Calculated properties

* perovskite (SrTiO3)_4 containing 3 substitutional Ba at Sr positions, lowest arrangement found, (001) film clamped to the lattice of LaNiO3, space group P4mm, pseudocubic axes a ≤ b: PBEsol on r2SCAN+rVV10 geometries (remark: not checked against measurements; for one orientation of the dopants) site-averaged aa component of the Ba Born effective charge tensor 2.76 e, average Born effective charge of Ba along the b axis 2.76 e, mean Born effective charge Z*cc of Ba 2.95 e, site-averaged aa component of the Sr Born effective charge tensor 2.55 e, average Born effective charge of Sr along the b axis 2.55 e, mean Born effective charge Z*cc of Sr 2.75 e